Calculated properties

r2SCAN predicts that a Rh3Se8/InGaAs2(001) stack has an interface energy of 0.18 J/m². r²SCAN+rVV10 with HSE06 band edges predicts that InAs(110) (F-43m) with a CaAg(111) (Cmcm) overlayer (remark: this method failed a lab check: a barrier's change between two metals on one substrate) has an electron barrier of -0.49 eV and a hole barrier of 0.78 eV.